Within DFT-r2SCAN, Sc₂ZnSi₂ (space group P4/mbm) is found to have a volume of 17.2 Å3/atom.